Calculated properties

DFT-PBEsol run on SrAg5Se4(100) surface (Immm), d_slab = 4.2 Å finished: electron work function = 4.77 eV
DFT-HSE06 run on BaMgH4 (Cmcm), Bi on the Mg site, site fraction 1/8 (remark: doubtful) finished: calculated maximum gap around the Fermi energy = 0.882 eV
DFT-r2SCAN run on Lu3NiGa2In2Ge (Amm2) finished: theoretical density = 9.594 g cm⁻³, avg. NN distance rNN = 2.716 Å, cell parameter a = 4.149 Å, lattice constant b = 12.15 Å, c lattice constant = 7.039 Å, mean separation ⟨d⟩ between germanium and its 12 closest neighbors = 2.981 Å
DFT-r2SCAN run on Sc4Pt2CuZn, (11-20) thin film, thickness ≈ 9 Å, indexed as {110} in the underlying cubic cell finished: average DOS within approximately ±0.2 eV of the Fermi level = 0.796 states/eV per atom
AM05+U run on Ti6O7 (C2/m) finished: average DOS within approximately ±0.4 eV of the Fermi level = 0.360 states/eV per atom
DFT (LDA) run on Ga4PSb3 (R3m), In on the Ga site (site 1 of 4), site fraction 1/16 (remark: doubtful: it includes the strain energy of another functional's geometry) finished: energy of substitution = 0.48 eV
DFT-PBEsol run on LaIr3Ni2 (P6/mmm), Co on the Ni site, site fraction 1/12 finished: average DOS within approximately ±0.4 eV of the Fermi level = 0.973 states/eV per atom, spin polarisation in the vicinity of the Fermi level = -1.92 %, M_tot per cell = 0.406 μB, maximum site-projected spin moment = 0.396 μB
vdW-DF run on Ca5Zn4Ga (P4/mmm), (101) surface, 10.6 Å film finished: average DOS within approximately ±0.2 eV of the Fermi level = 0.553 states/eV per atom
DFT-PBEsol run on Rh4Co (R-3m), (10-11) surface, 9.2 Å film finished: electron work function = 4.89 eV
DFT-PBEsol run on Ce2Pd2In (P4/mbm), (100) surface, 7.7 Å film finished: avg. NN distance rNN = 2.925 Å, film thickness (nucleus to nucleus) = 6.336 Å, minimum nearest-neighbour distance = 2.851 Å
SCAN+rVV10 run on PbCdI4 (C2/m) finished: electron band mass = 0.41 m0
DFT-PBEsol run on Hf4TiN5(100) surface (I4/m), d_slab = 10.6 Å finished: surface energy σ = 2.17 J m⁻²
DFT-PBEsol run on La2Au4GaSi3 (P-4m2), neutral La vacancy, 30-atom supercell finished: average DOS within approximately ±0.4 eV of the Fermi level = 0.407 states/eV per atom
DFT-HSE06 run on YPtPdIn (F-43m) finished: average DOS within approximately ±0.2 eV of the Fermi level = 0.399 states/eV per atom, mean Fermi velocity ⟨vF⟩ = 8.483 10⁵ m/s
DFT-r2SCAN run on V2CrW (Imm2) finished: calculated band gap = 0.00 eV
BEEF-vdW run on Hf6MnVN2 (Amm2) finished: average DOS within approximately ±0.4 eV of the Fermi level = 0.856 states/eV per atom, spin polarisation in the vicinity of the Fermi level = -11.85 %, maximum site-projected spin moment = 2.902 μB
HISS run on SrCo2N2 (I4/mcm) finished: calculated band gap = 0.00 eV
DFT (LDA) run on NiAl5(10-10) surface (P-3m1), d_slab = 9.8 Å (remark: doubtful: it includes the strain energy of another functional's geometry) finished: surface energy σ = 1.18 J m⁻²
HISS run on In4ClI3 (Cmmm) finished: calculated maximum gap around the Fermi energy = 1.666 eV, calculated energy of the lowest unoccupied state relative to the highest occupied state = 1.666 eV
DFT-r2SCAN run on La2Rh3AuGa4 (P-4m2), neutral Ga vacancy (site 1 of 3), 30-atom supercell finished: average DOS within approximately ±0.4 eV of the Fermi level = 0.610 states/eV per atom
v2-sregTM run on ReOF2 (C2/m), free-standing 2D crystal, number of layers: 1 (remark: doubtful) finished: electron work function = 7.11 eV
DFT-r2SCAN run on ZrRhGa (P-62m) (remark: doubtful: the cell's symmetry or starting geometry may have kept it from a lower structure) finished: average DOS within approximately ±0.4 eV of the Fermi level = 0.530 states/eV per atom
DFT-PBEsol run on ScAuIn(11-20) surface (P-6m2), d_slab = 9.3 Å finished: electron work function = 4.36 eV
DFT-PBEsol run on InGa5PSb5 (P3m1), neutral In-on-Ga antisite defect (site 3 of 5), vs. pure elements, 36 atoms/cell finished: formation enthalpy = 0.33 eV
DFT-PBEsol run on Pd3Te2, (010) film, about 11 Å thick, with S for the outermost Te finished: avg. NN distance rNN = 2.418 Å, thickness between the outermost atoms = 7.906 Å, first-neighbor distance from a substitutional site to the film's host atoms = 2.276 Å
DFT-HSE06 run on wolframite-type ScNbO4 (P2/c) finished: formation energy per atom = -3.23 eV per atom
optB88-vdW run on TiNb2Ga2(101) surface (P4/mbm), d_slab = 12.4 Å (remark: doubtful: it includes the strain energy of another functional's geometry) finished: surface energy σ = 2.28 J m⁻²
optPBE-vdW run on Hf2CoNi6(001) surface (C2/m), d_slab = 5.9 Å (remark: doubtful: it includes the strain energy of another functional's geometry) finished: surface energy σ = 2.27 J m⁻²
optB86b-vdW run on MnGaGe (P4/nmm) finished: average DOS within approximately ±0.4 eV of the Fermi level = 0.585 states/eV per atom, spin polarisation in the vicinity of the Fermi level = -2.22 %, maximum site-projected spin moment = 2.299 μB [experiment: ordered moment = 1.66 μB (Cu2Sb type, for Mn, M(I) site)]
SevenNet-l3i5 (machine-learned potential) run on G-phase MnAl12, Nb on the Mn site, site fraction 1/4 finished: energy of substitution = -0.28 eV
MACE-MPA-0 (machine-learned potential) run on CaAg2SnS4 (I-42m), neutral Ca self-interstitial, vs. pure elements, 32 atoms/cell finished: formation enthalpy = -2.02 eV
rev-vdW-DF2 run on WMoSSe3 (Pm), free-standing 2D crystal, 2 monolayers finished: hole effective mass (harmonic mean over directions) = 1.380 m0